Simulation summary

## K2Ag2SiGeO6 (C2)
r2SCAN results
volume: 14 Å³ per atom